First-principles data

[RPBE-D3//r²SCAN+rVV10] SiMe3Cl adsorbed on α-cristobalite SiO2(101) with 4.9 NH2 per nm², coverage 0.61 per nm², intact (remark: not checked against measurements; the surface is metastable, as it has a lower form): E_slab+ads − E_slab − E_ads,free = -0.50 eV
[r²SCAN] P solute at the Σ13(320)[001] symmetric tilt grain boundary of fcc Cu, solute coverage of 1.45 nm⁻² (remark: this method missed its lab check): segregation energy at the most favorable segregation site, referenced to the lowest-energy bulk Cu site (negative means segregation is favorable) = -0.80 eV
[RPBE on r²SCAN geometries] Mo3Al intermetallic (Pm-3n, no. 223), Au diffusion via vacancies, on the Mo sublattice, in a pair with one Mo vacancy (remark: not checked against measurements; an upper bound; activation energies built on it missed their lab check): diffusion barrier along [010] = 3.43 eV, upper bound on the 3D migration barrier = 3.87 eV, maximum saddle-point energy of the dopant-moving jumps, with the lowest dopant–vacancy pair as zero = 2.29 eV
[r²SCAN+rVV10] fluorinated β-Ga2O3(010), with 11.6 F per nm², ligand transfer F* + CH3COCl → Cl* + CH3COF, which hands Cl to a top Ga atom (originally bonded to 3 F and 2 O), 1.37 nm² cell (remark: not checked against measurements; the surface is metastable, as it has a lower form): E_ads before reaction (negative = bound) = -1.20 eV
[r²SCAN+rVV10 + harmonic transition-state theory on rescaled r²SCAN geometries and vibrations] TiAl3 (I4/mmm), P migration by the interstitial mechanism, on the way P takes a site of Al and pushes that atom out, in the fastest direction, along [001], under 1 bar each of PH3 and H2, as if the solution stayed dilute and no compound formed (remark: not checked against measurements): common logarithm of the permeability coefficient in atoms per metre per second at 100 °C = -12.5, common logarithm of the permeability coefficient in atoms per metre per second at 400 °C = 3.7, common logarithm of the permeability coefficient in atoms per metre per second at 800 °C = 11.3
[HSE06 on r²SCAN geometries] amorphous Ga-Zn mixed oxide with a molar Ga-to-Zn ratio of 1:2, Ga atom (bonded to 4 O at 1.84 to 1.92 Å), quenched structure 7, no defects (remark: such values missed their lab check; a learned potential made the glass): C_Q (e²qQ/h) of ⁷¹Ga = 14.8 MHz
[r²SCAN] amorphous In-Ga-Zn oxide (In:Ga:Zn = 1:4:1), O atom (bonded to 1 Ga and 2 Zn; 3.31 Å from the defect) at an O vacancy (charge 0; the missing O was bonded to 3 Ga and 1 Zn; nearest metals Ga at 1.4 Å, Ga at 1.8 Å, Ga at 2.4 Å, Zn at 2.5 Å and Ga at 3.7 Å) (remark: such values missed their lab check; a learned potential made the glass): C_Q (e²qQ/h) of ¹⁷O = 4.72 MHz, EFG asymmetry parameter η = 0.42
[r²SCAN] tungstenite (WS2) (P63/mmc, no. 194), complex formed by a N substitutional on S and a C substitutional on S, 2H polytype, at the measured lattice, charge -1, C3v symmetry, atom: the defect's C, with 1 N and 3 W as neighbours: on-site IFC along the stiffest principal axis (rest of the lattice fixed) = 24.4 eV/Å², intermediate principal value of the onsite force-constant tensor Φ_ii (all other atoms clamped) = 24.1 eV/Å², minimum principal value of the onsite force-constant tensor Φ_ii (all other atoms clamped) = 14.3 eV/Å²